{"formula": "ordered Na0.5Li0.5NbO3", "sg": "R3, #146", "case": "-1% biaxial strain in the (10-10) plane", "xc": "DFT-PBE", "strain-induced change in total energy [meV atom⁻¹]": 1.650, "mean biaxial stress (tension positive) [GPa]": -1.983}